DFT-r2SCAN gives zinc blende AlN co-doped with 25% Mg and 25% Zr on the cation sites (no applied stress, one SQS realization with cell contents Al24Mg12Zr12N48) (remark: not checked against measurements) a unit-cell edge length a of 4.609 Å.
harmonic transition-state theory on optB88-vdW//rev-vdW-DF2 gives the elementary step MoF5* + SiH3* → MoF4* + SiH3F* on Si-terminated Mo3Si(110) (remark: the same calculation in rev-vdW-DF2 missed its lab check on barriers; a bond is so stretched that an adsorbate may be little more than its pieces) a base-10 logarithm of the per-site reverse rate constant in s⁻¹ at 300 °C and unit coverages of -1.2.